First-principles data

formula; space group; case; functional; remark; result
Al3Ni4; I4/mmm; -; r2SCAN+rVV10; -; DOS near EF (about ±0.2 eV) 0.586 states/eV per atom
ordered Fe2CoSi0.5Ge0.5; #115; +6.75% shear strain between [001] and [100]; GGA-PBEsol; -; "DOS near EF (about ±0.2 eV) 0.438 states/eV per atom; spin polarization near the Fermi level 38.65 %; maximum local spin moment 2.633 Bohr magnetons; energy difference ΔE with respect to the unstrained lattice 22.95 meV/atom; shearing stress 10.05 GPa"
Sc3SiS2; #71; -0.5% biaxial strain in the (001) plane; GGA-PBEsol; -; "DOS near EF (about ±0.2 eV) 0.314 states/eV per atom; energy difference ΔE with respect to the unstrained lattice 0.560 meV/atom; direction-averaged in-plane stress σip (positive for tension) -1.010 GPa"
ordered Sr2.5Ca0.5Cd2; #123; -; r2SCAN-L; -; DOS near EF (about ±0.2 eV) 0.855 states/eV per atom
YLuAu6; Pmm2; -; GGA-PBEsol; -; DOS near EF (about ±0.2 eV) 0.327 states/eV per atom
MoPtSe3Te; Cm; at 1.5 GPa; rev-vdW-DF2; -; DOS near EF (about ±0.2 eV) 0.629 states/eV per atom
NbSc2As3; #139; -; r2SCAN meta-GGA; -; DOS near EF (about ±0.2 eV) 0.549 states/eV per atom
Pt2Zr; #71; -; DFT-LDA; -; "DOS near EF (about ±0.2 eV) 0.592 states/eV per atom; mean Fermi velocity ⟨vF⟩ 3.760 10⁵ m/s"
YB6; #221; +2% biaxial strain in the (110) plane; DFT-LDA; -; "DOS near EF (about ±0.2 eV) 0.121 states/eV per atom; energy difference ΔE with respect to the unstrained lattice 6.908 meV/atom; direction-averaged in-plane stress σip (positive for tension) 6.086 GPa"
Pd6CoFe; #123; at 5 GPa; r2SCAN meta-GGA; -; "DOS near EF (about ±0.2 eV) 0.717 states/eV per atom; spin polarization near the Fermi level -51.31 %; maximum local spin moment 3.463 Bohr magnetons"
Cd6Mo; #225; -; r2SCAN meta-GGA; doubtful; "DOS near EF (about ±0.2 eV) 0.425 states/eV per atom; spin polarization near the Fermi level -62.82 %; maximum local spin moment 0.235 Bohr magnetons"
Ta3Os; Pm-3n; -; HSE06 hybrid DFT; -; DOS near EF (about ±0.2 eV) 0.451 states/eV per atom